compound & space group & system & method & remark & result & lab value \\
\hline
Ba3SbO6 & R-3 & neutral O interstitial, 30-atom cell, from the pure elements & MACE-MPA-0 (machine-learned potential) & - & formation enthalpy 0.01 eV & - \\
Na3CaTa4N8 & R-3m & - & PET-MAD-S 1.6 (machine-learned potential) & - & ΔH$_f$ -1.23 eV/atom & - \\
Y5Sc3P8 & R-3m & - & DFT (r2SCAN) & - & volumetric mass density 4.008 g cm⁻³; average nearest-neighbor distance 2.751 Å; a 7.858 Å; lattice parameter c 19.23 Å; average distance from P to its 6 nearest neighbors 2.778 Å & - \\
indium gallium aluminum arsenide (InGa$_3$Al$_2$As$_6$) & C2, #5 & - & DFT (r2SCAN) & - & volume per atom 23.7 A^3/atom & - \\
W2TiMoSe8 & Cm & Nb substituting for W (site 2 of 2), 1 in 4 & r2SCAN+D3(BJ) & - & a 26.32 Å; b lattice parameter 3.353 Å; lattice parameter c 5.852 Å; average distance from the impurity site to the 6 nearest atoms 2.570 Å; change in cell volume per atom 0.949 % & - \\
Sc2TaRh9 & P4/mmm & neutral Ta vacancy, 48-atom cell & DFT (r2SCAN) & - & average nearest-neighbor outward relaxation at the defect site -0.045 Å; largest displacement of a host atom 0.062 Å & - \\
intermetallic Pd$_8$InAl$_2$ & C2/m, #12 & - & DFT-PBEsol & - & volume per atom 14.8 A^3/atom & - \\
cesium vanadium bromide (Cs$_2$VBr$_6$) & Fm$\bar{3}$m, #225 & - & r2SCAN+rVV10 & doubtful: the run may have ended in a false, metastable or unconverged electronic or spin state & D(E) averaged from about 0.4 eV below to about 0.4 eV above E$_F$ 0.468 states/eV per atom; spin polarization ratio near the Fermi energy 97.27 %; maximum site-projected spin moment 1.197 μB & - \\
V2TaNb2C5 & C2/m & (100) surface, 13.3 Å film & hybrid DFT (HSE06) & - & calculated band-gap energy 0.00 eV & - \\
BaSrSnBiO$_6$ & F$\bar{4}$3m, #216 & - & DFT (LDA) & - & D(E) averaged from about 0.4 eV below to about 0.4 eV above E$_F$ 0.107 states/eV per atom & - \\
Cd$_8$Se$_3$Te$_5$ & Cm, #8 & substitutional I impurity at the Te site (ITe) (site 2 of 3), site fraction 1/10 & hybrid DFT (HSE06) & - & calculated largest gap near E$_F$ 1.261 eV; calculated electronic gap between occupied and empty levels 0.000 eV & - \\
intermetallic Y$_3$Sn$_7$(100) surface & Cmmm, #65 & t$_{film}$ = 8.7 Å & r2SCAN+rVV10 & - & D(E) averaged from about 0.2 eV below to about 0.2 eV above E$_F$ 0.353 states/eV per atom & - \\
NbAu2 & P6/mmm & Bi substituting for Nb, 1 in 9 & DFT-PBEsol & doubtful & substitution energy E$_{sub}$ 1.92 eV & - \\
C15 NbCr$_2$ & Fd$\bar{3}$m, #227 & substitutional Cd impurity at the Cr site (CdCr), site fraction 1/16 & DFT (r2SCAN) & - & D(E) averaged from about 0.4 eV below to about 0.4 eV above E$_F$ 0.892 states/eV per atom & - \\
Pb$_3$TeO$_4$I$_2$ & Amm2, #38 & - & SCAN+rVV10 & - & calculated band-gap energy 1.98 eV & - \\
intermetallic ZrPtIn & F$\bar{4}$3m, #216 & - & hybrid DFT (HSE06) & doubtful: the average over energy may be far from the value at the Fermi level itself, and can even change the other way & D(E) averaged from about 0.4 eV below to about 0.4 eV above E$_F$ 1.144 states/eV per atom & - \\
niobium oxide (Nb$_2$O$_5$) & P$\bar{1}$, #2 & - & r2SCANh & - & calculated largest gap near E$_F$ 3.537 eV; calculated electronic gap between occupied and empty levels 3.537 eV & Nb2O5 (phase not stated): band gap 3.4 eV (approximate) \\
NaFeP & P4/nmm & (101) surface, 16.4 Å film & DFT-PBEsol & - & specific surface energy 1.33 J/m² & - \\
strontium zinc antimonide (SrZnSb$_2$) & P4/nmm, #129 & substitutional Ca impurity at the Sr site (CaSr), site fraction 1/8 & DFT-PBEsol & doubtful & D(E) averaged from about 0.4 eV below to about 0.4 eV above E$_F$ 0.186 states/eV per atom & - \\
intermetallic Nb$_5$Pd$_4$Au(110) surface & P4/mmm, #123 & t$_{film}$ = 7.9 Å & HISS & - & WF 4.12 eV & - \\
RbNa4I5 & C2/m & (010) surface, 9.3 Å film & hybrid DFT (HSE06) & - & average nearest-neighbor distance 3.137 Å; film thickness (nucleus to nucleus) 7.685 Å; minimum interatomic distance 3.011 Å & - \\
tin platinum sulfide (Sn$_2$PtS$_6$) & C2/m, #12 & free-standing 2D crystal, 1-layer & rev-vdW-DF2 & - & energy of cleavage 0.37 J/m² & - \\
lanthanum palladium silicide (LaPdSi) & P2$_1$3, #198 & substitutional Sr impurity at the La site (SrLa), site fraction 1/8 & hybrid DFT (HSE06) & - & D(E) averaged from about 0.4 eV below to about 0.4 eV above E$_F$ 0.415 states/eV per atom & - \\
intermetallic Mg$_2$Pt$_3$Pd$_8$ & P$\bar{1}$, #2 & neutral Pt on the Pd site (PtPd) (next to 2 Mg, 8 Pd and 2 Pt), 26 atoms/cell & hybrid DFT (HSE06) & - & D(E) averaged from about 0.4 eV below to about 0.4 eV above E$_F$ 0.761 states/eV per atom & - \\